Computed values

orthorhombic Ga$_{5}$CuRh$_{6}$ (Cmmm, no. 65) was studied in r²SCAN, where its unscreened plasma energy of free electrons equals 4.42 eV, its least unscreened plasma energy over polarisations equals 4.25 eV, its lowest plasmon equals 19.50 eV, its sunlight absorbed by an opaque piece equals 46 %, its daylight through a 10 nm film equals 25 % and its width of hyperbolic range equals 0.00 eV.

orthorhombic Mg$_{6}$Ca$_{5}$Ba (Cmmm, no. 65) was studied in r²SCAN, where its absorption of a small sphere in water (400 to 700 nm) equals 33 μm²/μm³ and its absorption of a small sphere in water (700 to 1350 nm) equals 8.3 μm²/μm³.

Within r²SCAN, rhombohedral LaCaON (R3m, no. 160) is found to have a bulk over shear modulus of 1.83, a longitudinal sound speed of 6.04 km/s, a transverse sound speed of 3.39 km/s, a mean sound speed of 3.77 km/s, a Debye temperature of 441 K and a minimum lattice thermal conductivity of 1.1 W/(m K).

Within r²SCAN, tetragonal Mn$_{5}$Ta$_{4}$Zr (P4/mmm, no. 123) is found to have a states at Fermi level with spin-orbit coupling of 0.36 per eV per atom and a cohesive energy with spin-orbit coupling of 5.26 eV/atom.

tetragonal Ga$_{3}$Pd$_{4}$Ba$_{2}$Ge (P$\bar{4}$m2, no. 115) was studied in r²SCAN, where its formation energy equals -0.69 eV/atom.

V2MnPd9 (P4/mmm) was studied in r²SCAN, where its volume equals 14.7 Å³/atom.

Within r²SCAN, tetragonal Al$_{2}$Pt$_{2}$Pd (P4/mbm, no. 127) is found to have a width of hyperbolic range of 0.00 eV and a mean interband ε2 from 800 to 2500 nm of 32.

Within r²SCAN+rVV10 shifted to the HSE06 gap, C8H20Cl2N2O3Pt (P-1) is found to have a refractive index at long wavelengths of 1.74, an electronic permittivity of 3.02, a refractive index at 589 nm of 1.77, a birefringence at long wavelengths of 0.050, a birefringence at 589 nm of 0.062 and a Abbe number of 31.

Within HSE06, orthorhombic MnCa$_{5}$N$_{5}$ (Pbcm, no. 57) is found to have a computed least direct gap of 2.26 eV.

monoclinic PtLa$_{2}$Si$_{2}$ (C2/m, no. 12) was studied in r²SCAN, where its nearest neighbours (Pt–Si) equals 2.46 Å, its nearest neighbours (Si–Si) equals 2.47 Å and its nearest neighbours (La–Si) equals 3.15 Å.

Within r²SCAN, orthorhombic InCo$_{4}$As$_{3}$ (Imm2, no. 44) is found to have a band centre from the Fermi level (filled shells, As 4s) of -12.04 eV, an electrons per atom (filled shells, As 4p) of 3.6 and a band centre from the Fermi level (filled shells, As 4p) of -4.59 eV.

Within r²SCAN, monoclinic SrSnO$_{3}$ (strontium stannate) (P2$_{1}$/c, no. 14) is found to have an electron density of states mass of 0.35 m_e, an effective density of conduction states at 300 K of 5.2e+18 per cm³, a distance to the next conduction band of 2.37 eV, a hole mass of 4.1 m_e, a hole density of states mass of 6.2 m_e and an effective density of valence states at 300 K of 3.9e+20 per cm³.

orthorhombic AuYSrTe$_{3}$ (Pnma, no. 62) was studied in r²SCAN+rVV10, where its electron density of states mass equals 1.2 m_e, its effective density of conduction states at 300 K equals 3.4e+19 per cm³, its distance to the next conduction band equals 0.00 eV, its hole mass equals 0.47 m_e, its hole density of states mass equals 0.65 m_e and its effective density of valence states at 300 K equals 1.3e+19 per cm³.

Within r²SCAN, Mg3In4Sn4 (C2/m) is found to have a states at the Fermi level per eV per atom of its element (In 5s) of 0.094, a states at the Fermi level per eV per atom of its element (In 5p) of 0.32, a states at the Fermi level per eV per atom of its element (Sn 5s) of 0.063 and a states at the Fermi level per eV per atom of its element (Sn 5p) of 0.46.

orthorhombic YTe$_{5}$ (Cmcm, no. 63) was studied in r²SCAN+rVV10, where its interband ε2 (0.5 eV) equals 17, its interband ε2 (0.75 eV) equals 15, its interband ε2 (1 eV) equals 14, its interband ε2 (1.25 eV) equals 26, its interband ε2 (1.5 eV) equals 14 and its interband ε2 (2 eV) equals 6.9.

Within r²SCAN, hydroxylborite (Mg$_{3}$BO$_{6}$H$_{3}$) is found to have a mean Bader charge (Mg) of 1.76 e, a mean Bader charge (H) of 0.53 e, a mean Bader charge (B) of 2.41 e and a mean Bader charge (O) of -1.55 e.